Calculated properties

an O vacancy near the interface of amorphous HfO2 on amorphous InGa3Zn2O8, 1.4 Å into the amorphous InGa3Zn2O8 from interface 1 by HSE06 (remark: one site in one model; one charge is only metastable; includes a wider rearrangement of the stack; a lower structure may be missing; this method missed its lab check) -> thermodynamic transition level ε(+2/+1) relative to the valence band maximum of amorphous InGa$_{3}$Zn$_{2}$O$_{8}$ 5.79 eV, thermodynamic transition level ε(+2/0) relative to the valence band maximum of amorphous InGa$_{3}$Zn$_{2}$O$_{8}$ 3.94 eV
N on O's site near the interface of amorphous Al2O3 on amorphous InGa3Zn2O8, 1.2 Å into the amorphous Al2O3 from interface 1, at a site bonded to 2 Al + 1 Ga by r²SCAN (remark: one site in one model; the glass itself may hold the carrier; the same calculation in HSE06 missed its lab check) -> thermodynamic transition level ε(0/-1) relative to the valence band maximum of amorphous InGa$_{3}$Zn$_{2}$O$_{8}$ 1.14 eV